First-principles data

Compound & Functional & Remark & Real part of the refractive index & Double refraction \\
\hline
hexagonal perovskite Ba$_{5}$Ta$_{4}$O$_{15}$ & revPBE+D3 & of the electrons alone, at long wavelengths & 2.17 & 0.119 \\